DFT results

RPBE//r2SCAN+rVV10 gives the ligand transfer F* + Zn(C2H5)2 → C2H5* + ZnF(C2H5), which hands C2H5 to a top Al atom (originally bonded to 5 F) on amorphous AlF₃ (a-AlF₃) (1.39 nm² cell) (remark: r2SCAN+rVV10 missed its lab check on barriers; a lower path may exist; one site of one small amorphous model; the barrier may be largely the molecule's release from another site; the saddle may be that of another motion) an activation barrier (from the adsorbed state) of 0.60 eV, a transition-state energy (relative to the separated reactants) of 0.88 eV and a reverse barrier (from the adsorbed products) of 0.03 eV.
r2SCAN+rVV10 predicts that the etch step *YF3 + HF(g) → *YF3-F + H (on 1 O), where F is shared with Y (HF splitting its H-F bond) on fluorinated bixbyite Y₂O₃(111), with 9.3 F per nm² (1.94 nm² cell) (remark: not checked against measurements; the surface has many forms, and lower ones may exist) has an activation barrier (from the adsorbed state) of 0.95 eV, a transition-state energy (relative to the separated reactants) of 0.07 eV and a reverse barrier of 0.17 eV.
HSE06-D3(BJ)//r2SCAN+rVV10 gives the ligand transfer F* + SiI4 → I* + SiFI3, which hands I to a top La atom (originally bonded to 9 F) on (0001)-oriented LaF₃ surface (1.33 nm² cell) (remark: r2SCAN+rVV10 missed its lab check on barriers; other bonds change too) an activation barrier (from the adsorbed state) of 0.51 eV, a transition-state energy (relative to the separated reactants) of -0.57 eV, a reverse barrier (from the adsorbed products) of 1.32 eV and an overall barrier (largest rise from any state to a later one, desorption included) of 1.09 eV.
HSE06-D3(BJ)//r2SCAN+rVV10 with a ωB97M-V cluster correction predicts that the reaction N-H* + N-Mg(C5H5)* → (N)2Mg* + CpH (later ligand exchange; following N-H* + MgCp2 → N-Mg(C5H5)* + CpH; the grafted Mg is bonded to one N and two NH2 of the surface) on β-Si₃N₄(0001) surface with 6.0 NH₂/nm² and 6.0 NH/nm² (1.50 nm² cell) (remark: r2SCAN+rVV10 missed its lab check on barriers) has an activation barrier of 1.67 eV, a reverse barrier (from the adsorbed products) of 0.44 eV and an overall barrier (largest rise from any state to a later one, desorption included) of 1.85 eV.
HSE06-D3(BJ)//r2SCAN+rVV10 predicts that the reaction SiH2Cl2(g) → SiH2Cl* + Cl* (dissociative adsorption; SiH2Cl goes to the Ga atom and Cl to the N atom) at two top atoms that face each other across a trough (bare Ga and bare N) on unpassivated clean GaN(101̄0) surface (1.32 nm² cell) (remark: r2SCAN+rVV10 missed its lab check on barriers; a lower path may exist) has an activation barrier (from the adsorbed state) of 2.83 eV, a transition-state energy (relative to the separated reactants) of 1.97 eV, a reverse barrier of 1.14 eV and an overall barrier (largest rise from any state to a later one) of 2.83 eV.
HSE06-D3(BJ)//r2SCAN+rVV10 predicts that the ligand transfer Cl* + Si(CH3)3(NMe2) → NMe2* + SiCl(CH3)3, which hands NMe2 to a top Hf atom (originally bonded to 4 O and 3 Cl) on chlorinated monoclinic HfO2(-111), with 9.2 Cl per nm² (1.31 nm² cell) (remark: r2SCAN+rVV10 missed its lab check on barriers; a higher saddle may lie on the way; includes the strain of a crowded layer) has an activation barrier (from the adsorbed state) of 2.90 eV, a transition-state energy (relative to the separated reactants) of 2.27 eV and an overall barrier (largest rise from any state to a later one, desorption included) of 2.90 eV.
rev-vdW-DF2//r2SCAN+rVV10 predicts that the reaction O-Sn(iPr)(NMe2)2* + H2O → O-Sn(iPr)(NMe2)(OH)* + HNMe2 (co-reactant's ligand exchange; following O-H* + Sn(iPr)(NMe2)3 → O-Sn(iPr)(NMe2)2* + HNMe2; the grafted Sn is bonded to one O of the surface) on hydroxylated rutile-phase SnO₂(110) bearing 4.7 terminal and 4.7 bridging OH groups per nm² (1.29 nm² cell) (remark: r2SCAN+rVV10 missed its lab check on barriers; a lower path may exist; sensitive to the slab's thickness) has an activation barrier (from the adsorbed state) of 0.39 eV and a transition-state energy (relative to the separated reactants) of -0.26 eV.
HSE06-D3(BJ)//r2SCAN+rVV10 predicts that the etch step (*C)2(*CH)CH + H(g) → (*C)2CH2 + *CH• (H• breaking the C-C dimer bond) on diamond(100)-(2×1), with one H on each dimer atom (1.01 nm² cell) (remark: this method missed its lab check on barriers; semilocal DFT tends to lower or remove radicals' barriers) has an activation barrier (from the adsorbed state) of 1.61 eV, a transition-state energy (relative to the separated reactants) of 1.61 eV, a reverse barrier of 2.26 eV and an overall barrier (largest rise from any state to a later one) of 1.61 eV.
HSE06-D3(BJ)//r2SCAN+rVV10 predicts that the etch step (*Ge)2Ge(OH)2 + HF(g) → (*Ge)GeF(OH)2 + *GeH (HF breaking the Ge-Ge back bond; once the site has reacted with 1 H2O) on Ge(111) with a single hydrogen atom chemisorbed on each first-layer germanium atom (1.25 nm² cell) (remark: r2SCAN+rVV10 missed its lab check on barriers; a higher saddle may lie on the way) has an activation barrier (from the adsorbed state) of 1.96 eV, a transition-state energy (relative to the separated reactants) of 1.38 eV and a reverse barrier of 1.34 eV.
r2SCAN+rVV10 gives the ligand transfer F* + SiHCl(CH3)2 → H* + SiFCl(CH3)2, which hands H to a top Zr atom (originally bonded to 5 F and 3 O) on fluorinated (1̄11) surface of monoclinic ZrO₂ with 18.0 F atoms per nm² (1.33 nm² cell) (remark: this method missed its lab check on barriers; the starting site has a lower form; the surface is metastable, as it has a lower form) an activation barrier (from the adsorbed state) of 1.07 eV, a transition-state energy (relative to the separated reactants) of 0.44 eV and a reverse barrier (from the adsorbed products) of 0.29 eV.
RPBE//r2SCAN+rVV10 gives the reaction O-H* + GaMe3 → O-GaMe2* + CH4 (first ligand exchange) on hydroxylated bixbyite In2O3(111), with 3.4 bridging OH per nm² (1.78 nm² cell) (remark: r2SCAN+rVV10 missed its lab check on barriers; a higher saddle may lie on the way) an activation barrier (from the adsorbed state) of 0.64 eV, a transition-state energy (relative to the separated reactants) of 0.69 eV, a reverse barrier (from an intermediate) of 1.64 eV and an overall barrier (largest rise from any state to a later one, desorption included) of 0.69 eV.
r2SCAN on r2SCAN+rVV10 geometries predicts that the reaction Hf-O + H2 → Hf-H + H-O of one molecule with one Hf-O bond in Hf₂Si₂O₅N₂ in non-crystalline form (at one 2.17 Å bond picked as typical, with the attacked Hf bonded to 6 O and 1 N, and the leaving O to 1 Si and 2 Hf at angles of 98° and 121° to the bond) (remark: barely checked against measurements; a learned potential made the glass; other bonds change too; probably about 0.2 eV too low, to judge by coupled cluster on molecules; the search is unsure in glasses with a metal; includes the molecule's move from another atom, where it may react more easily; the attacked bond doesn't fully break) has an activation barrier (from the molecule's lowest state beside the bond) of 1.57 eV.